DFT results

F at the coincidence interface of Cu(111) with bcc Ta(110) (most stable site, one solute atom per 0.78 nm², matched at 14:10 surface cells, rotated by 10.2°, Ta strained by 3.1% and -2.7%) was studied in r2SCAN meta-GGA (remark: an idealized interface, with no sites tried inside the Ta), where its r$_{min}$(F–Ta) measured from the solute equals 2.12 Å, its r$_{min}$(F–Cu) measured from the solute equals 2.78 Å, its net Bader charge of the F solute equals -0.87 e and its Voronoi cell volume of the F solute equals 12.2 Å3. Within r2SCAN meta-GGA, F segregant at the Ta-terminated Cu(111)/WC-type TaN(0001) coincidence interface (most stable site, one solute atom per 0.66 nm², matched at 4:3 surface cells, rotated by 30°, TaN strained by -0.6% and -0.6%) (remark: an idealized interface, with no sites tried inside the TaN; the two sides sheared, so it depends on the coverage) is found to have a r$_{min}$(F–Ta) measured from the solute of 2.03 Å, a r$_{min}$(F–Cu) measured from the solute of 2.48 Å, a net Bader charge of the F solute of -0.79 e and a Voronoi cell volume of the F solute of 12.2 Å3.